unsupported 5-cation-layer (111) slab cleaved from ferroelectric o-ZrO2 (Pca21), biaxially strained by -1.5%, bare surfaces, polar axis [001] / PBEsol on r²SCAN+rVV10 geometries (remark: not checked against measurements) / energy of the corresponding bulk at the same strain with respect to unstrained monoclinic (P21/c) bulk 63.7 meV per cation / vacuum level difference between the polar faces (positive minus negative) -1.79 eV
free-standing Hf0.5Zr0.5O2 slab (parent phase: non-polar orthorhombic Pbcn, orientation: (100), cation layers: 6), indexed with a = 4.9 Å, b = 5.7 Å, c = 5.2 Å, alternating Hf/Zr planes, -1.5% in-plane biaxial strain, unpassivated / r²SCAN on r²SCAN+rVV10 geometries (remark: not checked against measurements) / energy of the corresponding bulk at the same strain with respect to unstrained monoclinic (P21/c) bulk 120.8 meV per cation
unsupported 8-cation-layer (110) slab cleaved from ferroelectric o-HfO2 (Pca21), biaxially strained by -3%, bare surfaces, polar axis [001] / one-shot HSE06 on r²SCAN+rVV10 orbitals and geometries (remark: not checked against measurements) / energy of the corresponding bulk at the same strain with respect to unstrained monoclinic (P21/c) bulk 171.1 meV per cation